DFT results

HSE06@PBE predicts that calcite CaCO3 in #167 (shear strain of +2.25% between the [1-100] and [0001] directions) has a computed lowest direct band-gap energy E_dir of 7.372 eV.